half-Heusler zirconium nickel stannide (F-43m)
functional: r2SCAN meta-GGA
E_form: -0.8 eV/atom

BaGaH5 (Pmn21)
functional: r2SCAN meta-GGA
E_form: -0.3 eV/atom

elemental lead (Fm-3m)
functional: r2SCAN meta-GGA
E_form: 0.0 eV/atom

ZB indium monoarsenide
functional: r2SCAN meta-GGA
E_form: -0.4 eV/atom
experiment: formation enthalpy = -57.8 kJ/mol

Cu6Mn9O20 (Cm)
functional: r2SCAN+U+rVV10
E_form: -1.6 eV/atom

CoZn (P4/mmm)
functional: r2SCAN meta-GGA
E_form: 0.0 eV/atom

Sr2IrNbO6 (C2/m)
functional: r2SCAN meta-GGA
E_form: -2.6 eV/atom

scandium monotelluride (P63/mmc)
functional: r2SCAN meta-GGA
E_form: -1.3 eV/atom

Fe3Rh4Ga (P4/mmm)
functional: r2SCAN meta-GGA
E_form: -0.4 eV/atom

Na3BP2 (P21/c)
functional: r2SCAN+rVV10
E_form: -0.4 eV/atom

kalicinite (potassium acid carbonate)
functional: r2SCAN+rVV10
E_form: -1.7 eV/atom
experiment: formation enthalpy = -229.3 kcal/mol (298 K)

Mn2Fe3Al (Cmmm)
functional: r2SCAN meta-GGA
E_form: -0.1 eV/atom